First-principles data

Q: What does OFR2 give for HfNbMo₂N₄ in P3̄m1, trigonal (P3̄m1 ordered phase, 33% dissimilar pairs)?
A: The density of states N(E) averaged over approximately EF ± 0.4 eV is 0.491 states/eV per atom.

Q: What does DFT (r2SCAN) give for Mn₃Co₂PtNi₂ in Fmm2, orthorhombic (remark: doubtful: it relaxed to a cell whose proportions differ from the given one's by over 8%)?
A: The density of states N(E) averaged over approximately EF ± 0.4 eV is 0.633 states/eV per atom, the shear modulus (VRH average) is 73.52 GPa, the VRH-averaged elastic modulus E is 189.7 GPa, the highest spin magnetic moment among all atomic sites is 3.814 μ_B, the polycrystalline Poisson's ratio ν (Hill average) is 0.290 and the longitudinal sound velocity vl (polycrystalline) is 5.032 km/s.

Task: estimate the mBEEF result for Pd₅P in C2/m, monoclinic.
Answer: density of states N(E) averaged over approximately EF ± 0.4 eV 0.576 states/eV per atom

Q: What does DFT (r2SCAN) give for Mo4Rh8Co3Ni in Cm (-1% biaxial strain in the (010) plane)?
A: The density of states N(E) averaged over approximately EF ± 0.4 eV is 0.696 states/eV per atom, the spin polarization near the Fermi level is -1.10 % and the highest spin magnetic moment among all atomic sites is 1.648 μ_B.